Compound	Space group	Functional	Formation energy [eV per atom]
RbAcSiO4	Pnma	r²SCAN	-3.2
Lu14RhHfW8O48	P2	r²SCAN	-3.1